Calculated properties

orthorhombic MnFe5Co6 [Immm, #71]; r2SCAN; ρλ figure of merit along the worst transport axis: 14.7 ×10⁻¹⁶ Ω m²; current spin polarisation P: 89 %
CuZnGa3 [C2/m]; r2SCAN; real relative permittivity (n² − k²) at 633 nm: -26; imaginary relative permittivity (2nk) at 633 nm: 24